Simulation summary

Compound  Symmetry  Method  Remark  Ga$_{6}$Se$_{3}$S$_{2}$–Ga$_{6}$Te$_{3}$S$_{2}$ mixing energy (R$\bar{3}$m endmembers as reference) [meV per atom]
ordered Ga$_{6}$Te$_{2.5}$Se$_{0.5}$S$_{2}$  #10  vdW-DF2  doubtful: it includes the strain energy of another functional's geometry  6.293